ordered Ga0.5Al0.5N (#156) was studied in HSE06, where its computed band gap equals 4.01 eV.
Ga2 In2 S1 Se3 (#156) (+0.5% [1-100] uniaxial strain) was studied in PBE+D3(BJ), where its volume per atom equals 26.0 Å^3/atom.
Within PBE+D3(BJ), As3 I3 P2 Ti2 (#8) is found to have a volume per atom of 24.3 Å^3/atom.
B2 N1 P1 (#12) was studied in r2SCAN (remark: doubtful: it includes the strain energy of another functional's geometry), where its heat of formation equals -0.30 eV per atom.
Within PET-OMat-S (machine-learned potential), C1 Ge1 Sn1 Ti1 (#156) is found to have a polycrystalline shear modulus in the Voigt-Reuss-Hill approximation of 26.60 GPa, a modulus of elasticity (Hill average) of 72.00 GPa, an elastic tensor component C11 of 101.2 GPa, an elastic tensor component C12 of 59.09 GPa, an elastic tensor component C13 of 65.21 GPa and an elastic tensor component C33 of 187.6 GPa.
Ba2ZrHfO6 (P4/mmm) was studied in PBEsol (remark: doubtful), where its hole eff. mass (directional harmonic avg.) equals 1.194 m_e.
A sheet of Sb2S3 (-2% biaxial strain in its plane) was studied in PBE, where its computed band gap equals 1.41 eV.
Si2GeO6 (C222) was studied in PBEsol+D3, where its volume per atom equals 14.5 Å^3/atom.
Si4 W3 Zr2 (#12) was studied in MACE-MPA-0 (machine-learned potential), where its heat of formation equals -0.02 eV per atom.
TiNiCuAl (P4mm) (-1.2% biaxial strain in the (001) plane) was studied in WC, where its magnetic moment per atom equals 0.11 μ_B/atom.
Within PBEsol, Cs3LuCl3Br3 (R3m) (at 1 GPa) is found to have a lattice constant a of 8.374 Å, a unit-cell edge length c of 19.01 Å, a mass density of 3.969 g/cm3, an average distance from each atom to its closest neighbor of 2.869 Å, a minimum first-shell coordination distance d_min of Br of 2.696 Å and a maximum distance from Br to its first-shell neighbors of 2.696 Å.
Fe1 Nb1 O6 Pb2 (#25) ((010)-layered antiferromagnetic order) was studied in B3LYP, where its magnetic moment per atom equals 0.00 μ_B/atom.
Within PBE+U, F7 Fe1 Tl4 (#216) is found to have a magnetic moment per atom of 0.42 μ_B/atom.
Al1 Br2 Cl2 Cu1 (#8) (+2% [010] uniaxial strain) was studied in PET-OMat-S+D3(BJ) (machine-learned potential), where its energy difference ΔE with respect to the unstrained lattice equals 1.854 meV/atom and its applied uniaxial stress (σ > 0 for tension) equals 1.243 GPa.
calcite-type MnCO3 (-1% (10-10) biaxial strain) was studied in PBE (remark: doubtful), where its hole eff. mass (directional harmonic avg.) equals 3.446 m_e.
Within MACE-MPA-0 (machine-learned potential), Hf1 Se6 Zr2 (#164) (remark: doubtful: it relaxed to a cell whose proportions differ from the given one's by over 8%) is found to have a heat of formation of -1.03 eV per atom.
Within HSEsol, Ge1 O8 Si2 Sn1 (#35) is found to have a computed minimum direct band gap of 3.951 eV.
HfZrO4 (Pc) (at 3 GPa) was studied in PBE, where its volume per atom equals 11.7 Å^3/atom.
ordered Hf0.25Zr0.75O2 (#15) was studied in PBE, where its heat of formation equals -3.45 eV per atom.
Within PET-MAD-S 1.6 (machine-learned potential), Ge1 Hg1 O3 (#155) (-1% (0001) biaxial strain) is found to have an energy difference ΔE with respect to the unstrained lattice of 3.077 meV/atom and an avg. in-plane stress (+ = tension) of -4.255 GPa.
C2 Si1 Zr1 (#186) was studied in PBEsol, where its CBM effective mass equals 0.46 m_e.
Within HSE06@PBE, Al2 Nb1 O8 Ta1 (#8) (+1.5% equibiaxial strain in (001), other strain components zero) is found to have a computed band gap of 5.56 eV.
Eu1 Mn1 O4 Si1 (#19) was studied in PBE+U, where its maximum spin magnetic moment on a single atom equals 6.720 Bohr magnetons.
Within PBE, Ge1 Ni3 Pt1 Si3 (#6) (+1.5% equibiaxial strain in (001), other strain components zero) is found to have a density of electronic states g(E) within roughly 0.2 eV on either side of the Fermi level of 0.305 states/eV per atom, an energy difference ΔE with respect to the unstrained lattice of 6.886 meV/atom and an avg. in-plane stress (+ = tension) of 5.149 GPa.